Within a mean-field microkinetic model on r2SCAN+rVV10//rev-vdW-DF2 (worse than guessing on published processes), a thermal ALD recipe for IrSi (pulse order: Ir(acetylacetonate)3, SiH3CH3) on IrSi(011) with Si surface termination (b < a < c cell) (doses: 10 Pa for 2 s then 100 Pa for 10 s, with 5 s purges, acac: acetylacetonate) (remark: this model missed its lab check; growth from the precursor alone may be false; the model has no sink for the precursor's carbon, so any that stays limits growth; unlimited, CVD-like growth from an endless supply of gas, off the film's composition, with solid C favoured) is found to have a net Ir growth per cycle at 400 °C of 5.1 atoms/nm² and a net Si growth per cycle at 400 °C of 8.5 atoms/nm².
thermal ALD of Ir on Ir(111) from IrF6, then B2H6 (doses: 10 Pa for 2 s then 100 Pa for 10 s, with 5 s purges) was studied in a mean-field microkinetic model on optB88-vdW//rev-vdW-DF2 (worse than guessing on published processes) (remark: this model missed its lab check; saturation is unsure, as dense layers rebuild the surface; no growth of Ir; that may be false, as this functional puts deposition too far uphill; a gap in growth may be false, as a full layer can jam in the model), where its net Ir growth per cycle at 200 °C equals 0.021 atoms/nm².